First-principles data

Crystal  Symmetry  Case  Theory  Remark  Result
Sr2Ag3AlSn4  C222  -  SOGGA  -  density of states within about 0.4 eV of the Fermi level 0.266 states/eV per atom
A15 Ta3Sn  -  -  HISS  -  density of states within about 0.4 eV of the Fermi level 0.726 states/eV per atom
rinneite K<sub>3</sub>NaFeCl<sub>6</sub>  -  rubidium substitutional on potassium, substituted fraction x = 1/12  r²SCAN  -  lattice constant a 12.04 Å; lattice constant c 13.78 Å; mean distance from the doped site to its 8 nearest neighbours 3.290 Å; change in volume per atom 0.799 %
orthorhombic copper metagermanate  -  point defect Br(O) (3-fold site), 1 out of 18  r²SCAN+D3(BJ)  not the ground state  net spin moment of the cell 5 μB; largest spin moment on one atom 0.710 μB
CaZrTi2O7  C2  -  r²SCAN  -  theoretical widest gap near the Fermi level 4.197 eV; theoretical gap between filled and empty levels 4.197 eV
Ti3VN4  Cmmm  point defect Mn(V), 1 out of 4  HSE06  doubtful: the cells may be in different spin or electronic states, so their differences needn't come from the stated change  density of states within about 0.4 eV of the Fermi level 0.211 states/eV per atom
Y3Sn3Ge  Cmcm  -  SG4  doubtful: the cell and its end members may not have kept one structure  energy of mixing from Y3Ge4 and Y3Sn4 in the Cmcm structure 41.94 meV/atom
W3MoC2  P2/m  neutral point defect v(C) (site 2 of 4), 36 atoms per supercell, pure elements as reference  PET-OMat-S (machine-learned potential)  -  defect formation energy 0.60 eV
Y2Sb4O8BrCl  I4/mmm  -  GGA-PBEsol  -  mean electron mass 0.24 m_e
YAg2Si2  I4/mmm  point defect Sr(Y), 1 out of 5  vdW-DF2  -  density of states within about 0.4 eV of the Fermi level 0.248 states/eV per atom
Sr2Pd  I4/mcm  (100) slab, 11.1 Å thick  SCAN+rVV10  -  theoretical band gap 0.00 eV
HfTiV3Mo2  C2/m  -  HSE12s  -  theoretical band gap 0.00 eV
Ti2CuAu3  P4mm  -  r²SCAN  -  volume 16.0 Å³/atom
Cd3ZnSTe3  R3m  (11-20) slab, 6.6 Å thick  r²SCAN  -  surface energy 0.30 J/m2
Sc6Al2N  Fm-3m  -  GGA-PBEsol  -  Poisson's ratio (Hill average) 0.215; longitudinal speed of sound in a polycrystal 6.969 km/s; transverse speed of sound in a polycrystal 4.199 km/s; elastic Debye temperature 519.6 K
Ni2AsSe2  P63/mmc  2D form, 1-layer-thick film  r²SCAN+D3(BJ)  -  mean distance to the nearest neighbour 2.372 Å; height between the outermost atoms 4.843 Å; lattice constant a 3.562 Å